Relaxed structures from a DFT study of interstitial H in amorphous In-Si oxide (In:Si = 14:1)

They can include metastable forms and reference structures, such as a clean host or a free molecule. Learned potentials proposed many of the starting structures, and made any amorphous part.

A periodic cell (HIn56O92Si4, charge -1), relaxed in r2SCAN:
153
Lattice="12.5592 0 0 0 12.5592 0 0 0 12.5592" pbc="T T T"
O 4.866 1.002 0.163
O 7.77 1.901 0.227
O 6.301 4.397 0.267
In 11.375 6.453 0.319
In 9.057 0.178 0.431
In 8.526 4.136 0.391
In 5.332 8.93 0.587
O 7.501 9.173 0.563
O 10.182 8.168 0.721
O 6.058 6.983 0.858
O 3.29 8.449 0.936
In 8.236 7.228 1.316
In 1.465 3.97 1.358
O 9.735 5.613 1.405
O 9.489 10.86 1.378
O 6.945 12.166 1.438
O 12.319 2.414 1.507
O 0.099 11.457 1.506
O 2.484 1.927 1.609
O 3.162 5.498 1.619
In 11.264 9.835 1.61
In 1.936 9.859 1.618
In 4.788 12.075 1.791
O 0.23 5.936 1.861
In 5.482 5.344 1.976
O 2.723 11.705 2.135
H 5.879 2.475 2.231
In 0.904 0.64 2.414
O 8.957 3.329 2.401
O 0.316 8.604 2.372
In 7.631 10.294 2.415
O 9.359 0.81 2.536
In 7.427 1.741 2.543
O 5.443 10.025 2.524
In 10.807 2.41 2.968
O 7.447 5.666 2.978
Si 0.044 7.079 2.988
O 8.272 8.365 3.212
In 3.475 2.367 3.504
O 1.855 3.94 3.461
O 4.78 4.154 3.549
O 5.07 6.869 3.46
O 4.642 0.48 3.621
In 9.42 5.097 3.575
O 11.094 7.092 3.551
In 3.195 5.707 3.848
O 11.795 0.783 3.948
O 2.727 9.5 3.858
O 10.945 10.321 3.991
In 4.679 8.824 4.11
O 11.21 4.086 4.166
O 1.106 6.687 4.191
In 9.805 12.172 4.169
O 1.999 0.951 4.284
O 7.969 11.206 4.261
In 2.966 11.613 4.28
In 9.857 8.365 4.626
O 7.079 1.766 4.731
In 6.955 6.884 4.657
O 0.871 11.174 4.682
In 0.541 4.52 5.039
In 6.18 3.716 5.178
Si 12.11 10.415 5.153
O 9.025 6.529 5.26
O 8.403 4.029 5.422
O 3.528 7.384 5.367
In 1.769 8.379 5.447
O 6.273 8.709 5.441
O 4.372 2.488 5.453
In 5.521 0.611 5.642
O 12.362 8.921 5.737
In 0.478 0.682 5.779
O 4.415 11.285 5.75
O 9.796 0.697 5.906
O 2.629 4.826 5.88
In 7.377 10.331 6.125
O 0.901 2.723 6.16
O 5.968 5.595 6.247
O 9.334 9.478 6.259
In 8.454 2.146 6.466
O 11.701 11.333 6.472
In 9.725 5.182 6.796
O 12.029 5.184 6.85
In 3.94 6.084 6.936
In 3.004 2.938 6.96
O 6.931 12.218 6.953
O 6.584 2.898 7.285
O 2.345 9.636 7.308
O 1.744 12.26 7.384
O 10.157 3.178 7.528
O 4.232 1.058 7.581
O 1.718 7.234 7.603
In 3.73 11.572 7.707
In 10.439 0.16 7.808
In 12.286 3.241 7.875
O 12.205 1.127 7.986
O 10.19 6.982 7.997
In 0.478 10.542 7.97
In 12.307 6.793 8.247
O 4.148 7.759 8.214
O 4.224 4.451 8.291
In 6.475 4.792 8.322
In 9.719 9.089 8.278
O 7.352 9.752 8.262
Si 2.651 8.371 8.352
O 8.75 1.182 8.612
O 8.585 4.909 8.632
O 1.856 2.835 8.765
O 12.048 8.853 8.849
O 9.751 11.104 8.791
In 5.533 1.908 8.936
In 7.751 11.795 9.009
In 5.845 8.67 9.165
O 4.501 10.386 9.166
In 1.342 0.765 9.32
O 6.628 6.616 9.364
In 9.075 3.03 9.555
O 0.863 5.498 9.693
O 2.228 8.821 9.842
O 0.374 11.422 9.805
O 6.212 0.251 9.949
O 11.746 3.508 9.886
O 6.907 3.27 10.005
In 8.977 6.492 9.953
In 2.927 4.278 10.108
O 9.084 8.529 10.189
O 3.029 0.062 10.385
O 4.311 2.647 10.546
Si 12.176 4.931 10.578
O 11.042 6.119 10.585
In 0.314 9.018 10.862
In 3.294 10.588 10.871
O 3.861 5.879 11.125
O 5.352 8.374 11.118
O 8.213 11.499 11.311
O 0.804 1.215 11.436
In 5.961 6.3 11.405
O 9.755 3.342 11.488
O 8.128 6.064 11.817
In 5.986 2.627 11.868
In 9.193 9.672 11.897
O 11.349 10.062 11.907
In 12.488 11.862 11.889
In 6.277 12.088 11.86
O 10.803 0.572 12.029
In 2.927 1.597 11.974
In 11.667 2.455 11.967
O 2.213 3.603 11.983
O 0.642 7.357 12.062
O 1.588 10.338 12.077
O 12.313 4.561 12.17
O 4.708 10.859 12.44
In 2.607 6.749 12.547

A periodic cell (HIn56O92Si4, charge -1), relaxed in HSE06:
153
Lattice="12.5592 0 0 0 12.5592 0 0 0 12.5592" pbc="T T T"
In 2.608 6.748 0.006
O 4.873 0.995 0.159
O 7.771 1.87 0.231
O 6.32 4.374 0.3
In 11.371 6.446 0.327
In 9.063 0.163 0.441
In 8.533 4.142 0.385
In 5.343 8.932 0.572
O 7.515 9.158 0.562
O 10.194 8.169 0.712
O 6.053 6.978 0.863
O 3.297 8.458 0.918
In 8.239 7.232 1.314
In 1.48 3.954 1.359
O 9.713 5.625 1.408
O 9.502 10.851 1.382
O 6.945 12.139 1.437
O 12.323 2.411 1.511
O 0.116 11.462 1.491
O 2.48 1.917 1.613
O 3.151 5.495 1.625
In 11.278 9.838 1.585
In 1.947 9.866 1.591
In 4.804 12.07 1.789
O 0.22 5.95 1.855
In 5.496 5.338 1.988
O 2.744 11.687 2.128
H 5.89 2.44 2.243
O 0.331 8.618 2.347
In 0.899 0.639 2.411
O 8.975 3.325 2.385
In 7.641 10.283 2.412
In 7.449 1.753 2.546
O 5.455 10.005 2.509
O 9.358 0.807 2.554
In 10.817 2.406 2.964
O 7.442 5.66 3
Si 0.053 7.098 2.979
O 8.282 8.356 3.198
In 3.473 2.354 3.509
O 1.853 3.937 3.46
O 4.78 4.131 3.542
O 5.062 6.838 3.47
O 11.112 7.13 3.55
O 4.638 0.477 3.612
In 9.404 5.078 3.579
In 3.193 5.688 3.849
O 2.749 9.508 3.865
O 11.798 0.793 3.958
O 10.953 10.335 4.018
O 11.209 4.086 4.143
In 4.681 8.794 4.073
O 1.119 6.698 4.17
In 9.808 12.171 4.18
O 1.994 0.945 4.265
O 8.004 11.162 4.263
In 2.967 11.614 4.266
In 9.85 8.367 4.61
O 7.069 1.775 4.745
In 6.957 6.868 4.668
O 0.879 11.189 4.71
In 0.537 4.508 5.03
In 6.162 3.706 5.193
Si 12.121 10.421 5.171
O 9.034 6.522 5.251
O 8.392 4.037 5.429
O 3.525 7.378 5.358
In 1.783 8.389 5.431
O 6.275 8.706 5.398
O 4.358 2.479 5.462
In 5.518 0.613 5.641
O 12.389 8.927 5.732
In 0.497 0.689 5.78
O 4.38 11.339 5.76
O 9.774 0.695 5.911
O 2.637 4.827 5.876
In 7.385 10.305 6.124
O 0.909 2.727 6.169
O 5.957 5.585 6.247
O 9.317 9.419 6.273
In 8.459 2.166 6.464
O 11.71 11.321 6.496
In 9.716 5.196 6.805
O 12.032 5.179 6.826
In 3.932 6.096 6.933
O 6.914 12.185 6.933
In 3.007 2.956 6.975
O 6.588 2.906 7.301
O 2.329 9.648 7.296
O 1.741 12.282 7.409
O 10.144 3.204 7.525
O 4.242 1.08 7.609
O 1.729 7.246 7.597
In 3.722 11.603 7.709
In 10.438 0.169 7.802
In 12.273 3.255 7.871
O 12.193 1.147 7.97
O 10.22 6.969 8.017
In 0.49 10.553 7.988
In 12.328 6.798 8.208
O 4.141 7.777 8.199
O 4.215 4.473 8.296
In 6.468 4.793 8.327
Si 2.648 8.395 8.34
In 9.747 9.083 8.283
O 7.316 9.751 8.264
O 8.757 1.192 8.604
O 8.574 4.925 8.641
O 9.721 11.106 8.742
O 1.859 2.855 8.775
O 12.06 8.857 8.853
In 5.554 1.9 8.955
In 7.742 11.791 8.976
In 5.822 8.675 9.163
O 4.459 10.392 9.157
In 1.325 0.79 9.324
O 6.599 6.606 9.368
In 9.065 3.039 9.552
O 0.778 5.529 9.672
O 2.218 8.846 9.825
O 0.342 11.469 9.792
O 6.23 0.235 9.949
O 11.709 3.52 9.872
O 6.911 3.26 10.014
In 8.963 6.498 9.967
In 2.96 4.26 10.128
O 9.092 8.53 10.179
O 3.001 0.081 10.403
O 4.337 2.645 10.559
Si 12.129 4.936 10.581
O 10.974 6.095 10.676
In 0.323 8.998 10.867
In 3.292 10.619 10.871
O 3.857 5.873 11.147
O 5.376 8.372 11.115
O 8.227 11.489 11.327
O 0.792 1.225 11.435
In 5.954 6.312 11.409
O 9.739 3.317 11.49
O 8.1 6.06 11.813
In 6 2.621 11.886
In 9.198 9.664 11.894
O 11.361 10.058 11.895
In 12.484 11.865 11.874
In 6.299 12.089 11.864
In 2.933 1.593 11.98
In 11.663 2.454 11.97
O 2.237 3.592 11.992
O 10.813 0.574 12.072
O 0.653 7.344 12.056
O 1.587 10.341 12.056
O 12.321 4.539 12.159
O 4.726 10.859 12.419
